Q: What does r2SCAN+U give for Rb2WF7 (space group Pmn21)?
A: The n-type DOS effective mass is 19 mₑ, the effective conduction band density of states (300 K) is 2.1e+21 cm^-3, the energy of the next same-spin conduction band above the lowest conduction band is 0.00 eV, the energy distance to the bottom of the conduction band of opposite spin is 0.55 eV, the hole effective mass mh* is 26 mₑ and the hole density-of-states effective mass is 12 mₑ.

Q: What does r²SCAN give for Zr2Ni3Sn2 (space group R3m, #160)?
A: The intraband plasma frequency is 2.17 eV, the rms band velocity at the Fermi level is 2.71 ×10⁵ m/s, the resistivity–mean free path product (ρλ) is 29.0 ×10⁻¹⁶ Ω m², the min. plasma freq. is 2.16 eV, the ωp,max is 2.21 eV and the best-axis ρλ is 27.8 ×10⁻¹⁶ Ω m².

Q: What does HSE give for K2UPuTe4 (space group P2/m, #10)?
A: The calculated Eg (direct) is 0.83 eV.

Task: estimate the r2SCAN+rVV10 result for Ba3CeTh2As6 (space group C2/m, #12).
Answer: cell volume per atom 31.3 Å³ per atom

Task: estimate the r²SCAN result for Sc4MgRu3 (space group P4/mmm).
Answer: density of states at the Fermi energy 0.50 per eV per atom

Q: What does r²SCAN give for Ca2AuZnSn2 (space group P-6m2, #187)?
A: The average QTAIM atomic volume of Ca is 14.8 Å3, the average QTAIM atomic volume of Au is 30.3 Å3, the average QTAIM atomic volume of Zn is 22.6 Å3 and the average QTAIM atomic volume of Sn is 33.5 Å3.

Q: What does r²SCAN give for NaLiNH (space group Pnma, #62)?
A: The electric field gradient Vzz at Na is -2.03 ×10²¹ V/m², the ηQ(Na) is 0.51, the Na quadrupolar coupling constant CQ (absolute value) is 5.12 MHz, the position of the highest-frequency peak in the sodium NQR spectrum is 2.67 MHz, the electric field gradient Vzz at Li is 0.42 ×10²¹ V/m² and the ηQ(Li) is 0.52.

Task: estimate the r²SCAN result for ScNiRhIn (space group F-43m, #216).
Answer: m(Ni) 0.39 μB and m(Rh) 0.22 μB

Q: What does r2SCAN+U shifted to the HSE06 gap give for Li4MnCl6F (space group I-4m2, #119)?
A: The calculated excess of the optical onset over the energy gap is 0.16 eV, the photon energy at which the direct absorption coefficient reaches 10 μm⁻¹ is 1.82 eV, the direct contribution to the absorption coefficient at 589 nm is 3.9 per μm and the ideal PCE at 0.5 μm absorber thickness (direct transitions only) is 26.9 %.

Task: estimate the r²SCAN result for LiIrB (space group Fddd, #70).
Answer: average imaginary part of the interband relative permittivity (800–2500 nm) 15

Task: estimate the r²SCAN result for HfTiMo14 (space group Cmmm).
Answer: Hf 5d electron count per atom (filled states) 3.1, hafnium 5d band centre (filled states only, Fermi level at zero) -2.20 eV, Ti 3d electron count per atom (filled states) 2.8, titanium 3d band centre (filled states only, Fermi level at zero) -1.65 eV, Mo 4d electron count per atom (filled states) 5.2 and molybdenum 4d band centre (filled states only, Fermi level at zero) -2.63 eV

Q: What does GW (G0W0@r2SCAN) give for Rb2NaTiF6 (space group Immm, #71)?
A: The calculated Eg (direct) is 4.67 eV, the calculated band-gap energy (incl. SOC) is 4.65 eV, the absolute energy difference between the majority- and minority-spin VBMs is 6.02 eV, the magnitude of the conduction-band-edge exchange splitting is 0.55 eV, the Z(VBM) is 0.78 and the quasiparticle weight at the conduction band minimum is 0.79.

Task: estimate the r²SCAN result for CaNi2Sn2 (space group I4/mmm).
Answer: optical dielectric constant (real part, 633 nm) 0.52 and imaginary part of the dielectric constant at a wavelength of 633 nm 8.6

Q: What does r²SCAN give for Sr3ZnAl3 (space group C2/m, #12)?
A: The average QTAIM atomic volume of Sr is 22.9 Å3, the average QTAIM atomic volume of Zn is 29.5 Å3 and the average QTAIM atomic volume of Al is 35.6 Å3.

Q: What does r2SCAN+rVV10 give for Na4ScPa3Te8 (space group R-3m, #166)?
A: The distance between the nearest scandium and tellurium atoms is 2.99 Å, the distance between the nearest protactinium and tellurium atoms is 3.12 Å and the distance between the nearest sodium and tellurium atoms is 3.15 Å.

Task: estimate the r2SCAN+U result for V4OF11 (space group P1).
Answer: NV (300 K) 2.5e+20 cm^-3 and energy offset ΔE to the next same-spin valence band 0.08 eV

Q: What does r2SCAN + SOC give for TlAgV2O6 (space group C2/c, #15)?
A: The Eg (r2SCAN+SOC) is 2.35 eV.

Task: estimate the r2SCAN+rVV10 shifted to the HSE06 gap result for (ClF2)(AsF6) (space group C2/c, #15).
Answer: refractive index at 589 nm for light polarized at 51° to a 1.40, refractive index nb at 589 nm 1.54 and n (λ = 589 nm, E at 28° to c) 1.60

Q: What does r²SCAN give for Y4Ru3Pt (space group Pmmm)?
A: The interband ε2 at 0.5 eV is 39, the interband ε2 at 0.75 eV is 27, the interband ε2 at 1 eV is 25, the interband ε2 at 1.25 eV is 21, the interband ε2 at 1.5 eV is 17 and the interband ε2 at 2 eV is 12.

Q: What does r2SCAN+rVV10 shifted to the HSE06 gap give for RbLiBeTe2 (space group I-4m2, #119)?
A: The photon energy at which the direct absorption coefficient reaches 1 μm⁻¹ is 3.14 eV, the calculated excess of the optical onset over the energy gap is 0.26 eV, the photon energy at which the direct absorption coefficient reaches 10 μm⁻¹ is 3.60 eV, the direct contribution to the absorption coefficient at 589 nm is 0.00 per μm and the ideal PCE at 0.5 μm absorber thickness (direct transitions only) is 3.5 %.

Task: estimate the r²SCAN result for Ti2RuPdSb2 (space group I-42d, #122).
Answer: dE_g/dP 7.3 meV/GPa, calculated dE_g/d ln V -1.05 eV, calculated direct-gap volume deformation potential aV -0.70 eV and bulk modulus (K) 145 GPa

Task: estimate the HSE result for C6H9Cl3O (space group P21/c, #14).
Answer: calculated Eg (direct) 5.33 eV and calculated band-gap energy (incl. SOC) 5.31 eV

Task: estimate the r2SCAN+rVV10 result for BaIn3Bi4 (space group C2/m, #12).
Answer: single-crystal elastic constant C46 2.0 GPa

Q: What does r²SCAN give for Rh2TiAl (space group I4/mmm, #139)?
A: The optical reflectivity R at 450 nm is 48 %, the optical reflectivity R at 550 nm is 48 %, the optical reflectivity R at 633 nm is 47 % and the optical reflectivity R at 650 nm is 47 %.

Q: What does r²SCAN give for La4Rh7As6 (space group Im-3m)?
A: The mean Bader charge on lanthanum atoms is 1.57 e, the mean Bader charge on rhodium atoms is -0.43 e and the mean Bader charge on arsenic atoms is -0.55 e.

Q: What does r²SCAN give for Y3Ni4In2 (space group C2/m, #12)?
A: The interband ε2 at 3 eV is 11 and the interband ε2 at 5 eV is 6.7.

Task: estimate the HSE result for Ba3InGaSi2 (space group Imm2, #44).
Answer: calculated band gap 0.00 eV

Q: What does r²SCAN give for Gd3Pt2In3 (space group P-62m)?
A: The net magnetization is 0.00 μB/atom.

Q: What does r2SCAN+rVV10 give for C10H13NO3 (space group P-1, #2)?
A: The energy above the ground-state hull is 163 meV atom⁻¹, the E_coh is 4.77 eV atom⁻¹ and the D_calc is 1.40 g/cm3.

Task: estimate the r2SCAN+rVV10 result for FrGaP (space group Immm, #71).
Answer: absorption cross section per unit volume of a small sphere in water from 400 to 700 nm 6.0 μm²/μm³ and absorption cross section per unit volume of a small sphere in water from 700 to 1350 nm 3.3 μm²/μm³

Q: What does r²SCAN give for Eu(OH)2·H2O (space group P21/m)?
A: The Eu 5d PDOS at EF (states/eV/Eu atom) is 0.004, the Eu 4f PDOS at EF (states/eV/Eu atom) is 0.83, the O 2p PDOS at EF (states/eV/O atom) is 0.002 and the H 1s PDOS at EF (states/eV/H atom) is 0.00.

Task: estimate the r²SCAN result for In3PO4 (space group P63, #173).
Answer: valence-band separation Ev1 − Ev2 0.49 eV